Simulation summary

ωB97X-D3(BJ) run on gaseous Al(acac)2⁺, singlet, cation of: bis(acetylacetonato)aluminium finished: stockholder (Hirshfeld) charge on Al = 0.68 e, Hirshfeld charge on each acetylacetonato ligand = 0.16 e
ωB97X-D3(BJ) run on gaseous AlMe(OAc), name: (acetato)(methyl)aluminium finished: stockholder (Hirshfeld) charge on Al = 0.37 e, methyl ligand Hirshfeld charge q(Me) = -0.19 e, Hirshfeld charge on the acetato ligand = -0.18 e, Hirshfeld ρ_s(Al) = 0.80, Hirshfeld spin population ρ_s(CH₃) = 0.11, Hirshfeld spin population on the acetato ligand = 0.09
ωB97X-D3(BJ) run on gaseous AlFBr2⁻, doublet, anion of: dibromofluoroaluminium finished: stockholder (Hirshfeld) charge on Al = 0.12 e, stockholder (Hirshfeld) charge on F = -0.37 e, net charge on each Br atom from Hirshfeld population analysis = -0.37 e, Hirshfeld ρ_s(Al) = 0.76, Hirshfeld ρ_s(F) = 0.04, per-atom Br Hirshfeld spin population = 0.10
ωB97X-D3(BJ) run on gaseous AlCl(OMe)⁺, singlet, cation of: chloro(methoxo)aluminium finished: stockholder (Hirshfeld) charge on Al = 1.05 e, stockholder (Hirshfeld) charge on Cl = 0.00 e, q_Hirshfeld(OMe) = -0.05 e